We ran TASK on missing O atom with Cl added, near the boundary of amorphous Al2O3 on amorphous InGaZnO4 (z = 6.4 Å into amorphous InGaZnO4, with z = 0 at interface 1) (remark: one site in one model; a metastable level in HSE06; the glass itself may hold the carrier; includes a wider rearrangement of the stack; the same calculation in HSE06 missed its lab check) and found that its Fermi level above the amorphous InGaZnO4 VBM at which charge states +2 and +1 have equal formation energy is 0.17 eV.

When oxygen vacancy (V_O) close to the interface between amorphous SiO2 and amorphous InGaZnO4 (mixed Ga/In/Zn coordination (2/1/1), 5.4 Å inside a-InGaZnO4 from interface 1) is calculated with HSE06 hybrid DFT (remark: one site in one model; one charge is only metastable; the glass itself may hold the carrier; not converged with the cell's size; a lower structure may be missing; this method missed its lab check), the Fermi level above the amorphous InGaZnO4 VBM at which charge states +2 and 0 have equal formation energy is 3.17 eV, the (+2/0) charge transition level below the CBM of amorphous InGaZnO4 is -0.54 eV, the Fermi level above the amorphous SiO2 VBM at which charge states +2 and 0 have equal formation energy is 3.53 eV and the (+2/0) charge transition level below the CBM of amorphous SiO2 is 3.94 eV.